crystal, system, method, result
gaseous Ti(NMe2)3(OSiH3), name: tris(dimethylamido)(siloxo)titanium, ωB97X-D3(BJ), q_Hirshfeld(Ti) 0.55 e; Hirshfeld charge per dimethylamido ligand -0.08 e; net Hirshfeld charge of the siloxo ligand -0.30 e
gaseous TiCl4(py)⁻, "doublet, anion of: tetrachloro(pyridine)titanium", ωB97X-D3(BJ), q_Hirshfeld(Ti) 0.24 e; lowest Cl Hirshfeld atomic charge -0.36 e; highest Hirshfeld charge on any Cl atom -0.31 e; Hirshfeld partial charge on the C5H5N ligand 0.06 e; Hirshfeld spin population on the Ti atom 0.90; minimum stockholder (Hirshfeld) spin population at an individual Cl atom 0.00